Simulation summary

We ran SevenNet-l3i5 (machine-learned potential) on the H_i× defect in Ga2Zn2Pt2Mg (space group No. 166) (28-atom cell, μ_i = μ_i(pure element)) (remark: doubtful) and found that its defect formation enthalpy ΔH_f is 0.40 eV.

When the Au_Pt× defect in AuPt2Ba6 (space group No. 162) (27-atom cell, μ_i = μ_i(pure element)) is calculated with r2SCAN+D3(BJ) (remark: doubtful), the defect formation enthalpy ΔH_f is 0.56 eV.

When the As_i× defect in Al5InPAs5 (space group No. 156) (48-atom cell, μ_i = μ_i(pure element)) is calculated with SCAN+rVV10 (remark: doubtful: it includes the strain energy of another functional's geometry), the defect formation enthalpy ΔH_f is 2.94 eV.

When the V_Al× defect (next to 2 Al and 10 Pt) in Al5Pt11 (space group No. 10) (supercell of 32 atoms, under platinum-rich conditions) is calculated with DFT-PBEsol, the defect formation enthalpy ΔH_f is 0.67 eV.

When a neutral H interstitial in RbC (space group Pnma) (32-atom cell, Rb-rich) is calculated with PET-OMat-S+D3(BJ) (machine-learned potential), the defect formation enthalpy ΔH_f is 0.02 eV.

We ran MACE-MPA-0+D3(BJ) (machine-learned potential) on the Se_Te× defect in Al2TeSe4 (space group No. 87) (28-atom cell, μ_i = μ_i(pure element)) and found that its defect formation enthalpy ΔH_f is 0.33 eV.

We ran DFT-r2SCAN on the V_Cu× defect in Cu6YO8Cl (space group No. 225) (32-atom cell, μ_i = μ_i(pure element)) and found that its defect formation enthalpy ΔH_f is 2.95 eV.

We ran PET-OMat-S (machine-learned potential) on the V_C× defect (next to 6 Ti) in Ti4HfC2N3 (space group No. 160) (40-atom cell, μ_i = μ_i(pure element)) and found that its defect formation enthalpy ΔH_f is 1.05 eV.